Formula  Space group  Case  Theory  Remark  Result
Pd2Al3  P-3m1  N at a vacancy of Pd near Pd on Al's site, replacing one 1a Al atom  r²SCAN  probably only metastable against splitting into two defects  relaxation volume in a 180-site supercell -3.7 Å^3; minimum interatomic distance between the defect atom and Al 1.85 Å; Q_Bader(N), defect atom -2.47 e
clean NiSi(010) slab (Miller indices referred to the Pnma cell with b shortest)  -  surface Si atom (bonded to 4 Ni and Si, and to Sn of the adsorbate; 0.1 Å above the adsorbate-free surface's top heavy atom) beside intact adsorbed Sn(NMe2)4, adsorbed at a surface density of 0.44 × 10¹⁴ per cm²  r2SCAN+rVV10  the thin slab distorts; the surface is metastable, as it has a lower form; at best metastable, as a reacted form is lower  minimum bond distance r_min(Si–Ni) 2.32 Å; longest Si-Ni bond distance 2.42 Å; interatomic distance between bonded Si atoms 2.47 Å; interatomic distance of the Si-Sn bond (substrate to adsorbate) 2.70 Å
cubic AlP  -  La(Al), electrically neutral  HSE06 (partly with r2SCAN force constants) + T-matrix and Boltzmann transport  the same calculation in r2SCAN missed its lab check; from a small supercell, whose images affect the defect strongly  300 K lattice thermal conductivity at a defect density of 1E17 cm-3 104 W/(m K); lattice thermal conductivity at 300 K for a defect concentration of 1 × 10¹⁸ cm⁻³ 100 W/(m K); lattice thermal conductivity at 300 K for a defect concentration of 1 × 10¹⁹ cm⁻³ 81.2 W/(m K); κ_ph (T = 300 K, N_def = 1 × 10²⁰ cm⁻³) 38.1 W/(m K); lattice thermal conductivity at 300 K for a defect concentration of 1 × 10²¹ cm⁻³ 10.2 W/(m K)
hexagonal La2O3  P-3m1  C on O's site, net spin 1 μB at charge +3 and 2 μB at charge +2, in a metastable form at charge +2  DD-r2SCAN  one charge is never the lowest (negative U)  (3+/2+) charge transition level above the VBM 4.47 eV; (3+/2+) charge transition level below the CBM 1.56 eV
near-interfacial Si-site C in the SiO2/4H-SiC(1-100) system  -  0.3 Å into the amorphous SiO2 from interface 1, at a site bonded to 1 C + 3 O  HSE06  one site in one model; shallow levels aren't counted; includes a wider rearrangement of the stack; involves a charge that breaks a bond of the interface's own  most stable defect charge state at the valence-band edge of 4H-SiC 0.00 e; most stable charge state when E_F lies at the CBM of 4H-SiC -2 e
cubic NbC  Fm-3m  Ca(Nb), element-rich limits at μ_i = μ_i(pure element) or where a vacancy formation energy reaches zero, other compounds neglected  optB86b-vdW on r2SCAN geometries  not checked against measurements  solution energy of Ca under Nb-rich conditions, relative to bulk Ca 0.80 eV; solution energy of Ca under C-rich conditions, relative to bulk Ca 0.68 eV
zinc-blende SiGe  F-43m  C on Si's site next to a vacancy of Si, an ordered alloy, charge -1, Cs symmetry, atom: the defect's C, with 4 Ge as neighbours  r²SCAN  the ground state's spin is unsure; a nearby empty level may soften the modes too much; the cell may be too small  on-site force constant along the stiffest axis (all other atoms fixed) 11.3 eV/Å²; on-site force constant along the intermediate principal axis (all other atoms fixed) 11.2 eV/Å²; lowest eigenvalue of the single-atom Hessian (all other atoms frozen) 10.4 eV/Å²
cubic Ga7AlAs8  F-43m  K(Al), ordered alloy, chemical potentials referenced to the elemental phases  r2SCAN with HSE06 band edges + a polaron self-interaction correction  not converged with the cell's size; not checked against measurements  defect formation energy at mid-gap 3.52 eV; most stable charge state with the Fermi level at midgap -1 e